Computed values

DFT-PBE run on LaIrP(103) surface in I4₁md, No. 109 finished: surface energy γ = 1.1 J/m^2
DFT (r2SCAN) run on LaNi₄In(110) surface in F4̄3m, No. 216, no spin finished: surface energy γ = 1.2 J/m^2
r²SCAN+rVV10 run on CsIr₂Pt₂Ga₄(001) surface in P4/mmm, No. 123 finished: surface energy γ = 0.5 J/m^2
DFT (r2SCAN) run on gamma-gallium(111) surface in Cmcm, No. 63 finished: surface energy γ = 0.6 J/m^2; vs expt.: Ga (Cmce): mean surface energy = 0.77 J/m² (293 K)
DFT (r2SCAN) run on ThRh₂Si₂(105) surface in I4/mmm, No. 139 finished: surface energy γ = 1.7 J/m^2
r²SCAN+rVV10 run on silver tantalate(101̄1) surface in R3̄c, No. 167 finished: surface energy γ = 1.3 J/m^2
DFT-PBE run on La₃Lu(110) surface in Pm3̄m, No. 221 finished: surface energy γ = 0.9 J/m^2
DFT (r2SCAN) run on ReRh(011) surface in Pmma, No. 51 finished: surface energy γ = 3.2 J/m^2
r²SCAN+rVV10 run on Lu₂HgS₄(011) surface in Pnma, No. 62 finished: surface energy γ = 0.8 J/m^2
r²SCAN+rVV10 run on KAlPH in P3m1, (0001) surface, another cut (remark: may be polar) finished: surface energy γ = 1.3 J/m^2
r²SCAN+rVV10 run on OsGe2 in C2/m, (110) surface finished: surface energy γ = 1.7 J/m^2
DFT (r2SCAN) run on double perovskite Ba₂ScSbO₆(110) surface finished: surface energy γ = 1.5 J/m^2